| Crystal | Symmetry | Functional | Shear modulus [GPa] | Young's modulus of elasticity [GPa] |
|---|---|---|---|---|
| tetragonal Cu2 O4 Pu1 | I4_1/a | r2SCAN+U | 58 | 158 |
| tetragonal F3 N1 Y2 | P-4m2 | r2SCAN | 56 | 146 |
| rhombohedral Co5 Ge5 Hf3 Li3 Ta2 | R3m | r2SCAN+rVV10 | 102 | 256 |
| rhombohedral B2 O6 Th1 V1 | R-3 | r2SCAN+U | 46 | 124 |
| rhombohedral Ba1 Ga2 Ge15 In6 Sr3 | R3 | r2SCAN | 27 | 68 |
| Lu2Al3C3N | P63/mmc | r2SCAN | 153 | 355 |
| rhombohedral Al1 C4 N1 Si4 | R3m | r2SCAN+rVV10 | 182 | 430 |
| orthorhombic As4 K4 Li1 Mg1 Ni1 Ta1 | I222 | r2SCAN | 19 | 48 |
| trigonal As1 In6 P5 | P31m | r2SCAN+rVV10 | 32 | 84 |
| trigonal Na3 O18 Sb3 Te2 W1 | P321 | r2SCAN+rVV10 | 60 | 153 |
| tetragonal In2 Mg1 Nb6 | I4/mmm | r2SCAN | 27 | 75 |
| Al3AsSe2S | Cm | r2SCAN+rVV10 | 28 | 70 |
| rhombohedral Cu1 Ge1 Mg4 Pd3 Sb3 | R3m | r2SCAN+rVV10 | 36 | 95 |
| CaPtGe | P213 | r2SCAN | 15 | 43 |
| Ba3Pd2S | P63/mmc | r2SCAN | 15 | 40 |
| hexagonal Cu3 In1 O6 Sc2 | P6_3/mcm | r2SCAN+U | 42 | 115 |
| tetragonal F4 Mo1 O1 | I4 | r2SCAN | 9 | 22 |
| monoclinic Cu3 S6 Sc2 Y1 | P2/m | r2SCAN | 40 | 102 |
| hexagonal Au4 Ga3 In1 O8 | P6_3/mmc | r2SCAN | 53 | 143 |
| chalcopyrite CuAlS2 | I-42d | r2SCAN | 38 | 100 |
| cubic Al1 Ba2 O6 Ta1 | Fm-3m | r2SCAN | 105 | 264 |
| triclinic Ir1 Rh3 S6 | P-1 | r2SCAN+rVV10 | 93 | 237 |
| tetragonal Al2 Ga1 Os1 | P4_2/mnm | r2SCAN | 82 | 204 |
| orthorhombic B1 Ni1 Ta1 | Pnma | r2SCAN | 186 | 461 |
| trigonal Cl2 Hf2 N3 Ti2 | P-3m1 | LDA | 42 | 109 |
| triclinic Cs2 Rb2 S3 Te3 | P1 | r2SCAN+rVV10 | 10 | 24 |
| hexagonal Mo2 Sc1 | P6_3/mmc | r2SCAN | 47 | 128 |
| hexagonal Bi3 Cu1 Ti5 | P6_3/mcm | r2SCAN | 63 | 158 |
| Nd4NiSi3O13 | P63 | r2SCAN | 57 | 150 |
| 2H-WSeS | P6_3mc | r2SCAN+rVV10 | 41 | 99 |
| trigonal C3 Cl2 Hf2 Sc2 | P-3m1 | r2SCAN | 36 | 90 |
| cubic Ba1 Mg1 Mo1 O6 Sr1 | F-43m | PBEsol | 83 | 207 |